At the ωB97X-D3(BJ) level, the product complex of the gas-phase ligand exchange TaH(CH3)3Cl + AlH3 → TaH2(CH3)3 + AlH2Cl (singlet) shows a Al-Cl distance (bond that the reaction forms) of 2.14 Å and a Al-Cl Mayer bond order (bond that the reaction forms) of 1.08.
According to ωB97X-D3(BJ), the product complex of the gas-phase ligand exchange Co(tmeda)Cl2 + AlI3 → Co(tmeda)ClI + AlClI2 (quartet; tmeda: tetramethylethylenediamine) has a Al-Cl distance (bond that the reaction forms) of 2.19 Å and a Al-Cl Mayer bond order (bond that the reaction forms) of 0.86.